DFT results

Sb3AsTe6 (P2_1/m, #11)
functional: the single-layer tool (HSE06, on r2SCAN+D4's structure)
band gap of a free layer in HSE06: 0.58 eV